Computed values

compound	space group	system	functional	remark	result
tungsten silicide (WSi2)	-	step running along the [1-11] direction on the (110) facet, C11b structure, unreconstructed, one layer high, from the vicinal (3 2 -1) surface with terraces 9.8 Å wide, third lowest-energy edge termination in PBEsol at midway chemical potentials, whose least coordinated atom is W with 5 neighbours, with 1 fewer Si atom per period than the crystal and its terraces would have	LDA on rescaled PBEsol geometries	such dipoles came out smaller than the few measured ones	electric dipole moment of one repeat length of step (positive for work function change ΔΦ < 0) 0.300 D
monoclinic HfO2	P21/c	Ba on Hf's site next to N on O's site, charge +2, at a 3-fold site of O, C1 symmetry	RPBE at r²SCAN's lattice	-	⟨d(N–O)⟩ over 2 O neighbors of the defect N 1.375 Å